formula & symmetry & case & functional & remark & result \\
\hline
In5NAs3Sb & R3m & (11-20) surface, 6.3 Å film & PET-OMAD-S (machine-learned potential) & - & surface energy σ 0.41 J/m2 \\
trigonal Ti2Ni3Cu(11-20) surface & P-3m1 & thickness t = 4.1 Å & optB86b-vdW & doubtful: it includes the strain energy of another functional's geometry & surface energy σ 2.03 J/m2 \\
tetragonal Ti2Pd2GaBi & I-42d & - & PET-OMat-S (machine-learned potential) & - & elastic constant C44 51.74 GPa; Poisson's ratio from the Hill-averaged bulk and shear moduli 0.321; longitudinal acoustic velocity (polycrystalline average) 4.513 km/s; transverse wave speed cT in a polycrystalline solid 2.316 km/s; θD from elastic constants 286.6 K \\
trigonal HfZr2TiSe8 & P3m1 & In_Zr (site 1 of 2), substitution level 1/8 & SOGGA & doubtful: it includes the strain energy of another functional's geometry & substitution energy 3.61 eV \\